zincblende gallium arsenide, Ga-site Re / DFT-HSE06 / shortest Re–As bond length, q = +1: 2.40 angstrom / Δr(Re) from the lattice site, q = +1: 0.06 angstrom / shortest Re–As bond length, q = 0: 2.38 angstrom / Δr(Re) from the lattice site, q = 0: 0.03 angstrom